Calculated properties

| crystal | space group | functional | remark | result |
|---|---|---|---|---|
| Ca2SnBr6 | R-3m | HSE06 | - | calculated least direct gap 3.25 eV |
| orthorhombic NaZn₂AlO₄ | Pmn2₁ | HSE06 | - | calculated least direct gap 4.25 eV |
| MgZnWO5 | C2/c | HSE06 | - | calculated least direct gap 4.70 eV; calculated band gap with spin-orbit coupling 4.66 eV |
| orthorhombic ZnAl₂P₂S | Pmn2₁ | HSE06 | - | calculated least direct gap 2.60 eV |
| tetragonal Cu₂BeSiTe₄ | I4̄ | HSE06 | - | calculated least direct gap 1.71 eV |
| trigonal Al₃BC₃ | P3̄c1 | HSE06 | - | calculated least direct gap 3.14 eV |
| rhombohedral Mg₂₇Te₁₆Se₇S₄ | R3m | HSE06 | - | calculated least direct gap 3.03 eV |
| orthorhombic Sr₃BSbN₂ | Pnma | HSE06 | - | calculated least direct gap 2.23 eV; calculated band gap with spin-orbit coupling 2.10 eV |
| trigonal MgZnTeSe | P3m1 | HSE06 | - | calculated least direct gap 2.23 eV; calculated band gap with spin-orbit coupling 1.92 eV; energy above competing phases 13 meV/atom |
| rhombohedral Mn₃VS₄ | R3̄m | HSE06 | - | calculated least direct gap 2.26 eV |
| monoclinic SrMnO₄ | P2₁/c | HSE06 | - | calculated least direct gap 1.76 eV |
| tetragonal Ag₂CdGeO₄ | I4̄2m | HSE06 | - | calculated least direct gap 1.30 eV |
| rhombohedral NaHoSe₂ | R3̄m | r²SCAN+rVV10 | 4f levels left out | calculated least direct gap 3.18 eV |
| monoclinic Mg₄NiO₅ | P2/m | r²SCAN+U | - | calculated least direct gap 3.76 eV |
| triclinic YAlBr₆ | P1̄ | HSE06 | - | calculated least direct gap 4.41 eV |
| BaLa2O4 | Pnma | HSE06 | - | calculated least direct gap 4.61 eV; calculated band gap with spin-orbit coupling 4.51 eV |
| NaLi2In3Rh4F24 | R-3 | HSE06 | - | calculated least direct gap 3.82 eV |
| rhombohedral KVN₂ | R3 | HSE06 | - | calculated least direct gap 1.79 eV |
| monoclinic Ba₆Ga₁₀Al₂O₂₃(O₂) | C2 | HSE06 | - | calculated least direct gap 4.97 eV; calculated band gap with spin-orbit coupling 4.97 eV |
| monoclinic La₂HgTiO₆ | P2₁/c | HSE06 | - | calculated least direct gap 3.85 eV; calculated band gap with spin-orbit coupling 3.48 eV |
| hexagonal CaLa₂O₃(CO₃) | P6̄2m | HSE06 | - | calculated least direct gap 5.48 eV |
| orthorhombic AgInGeS₄ | Pna2₁ | HSE06 | - | calculated least direct gap 2.61 eV |
| triclinic FeSi₁₆H₁₂ | P1̄ | HSE06 | - | calculated least direct gap 2.43 eV |
| BaHf2SnS6 | Pmc21 | HSE06 | - | calculated least direct gap 1.47 eV |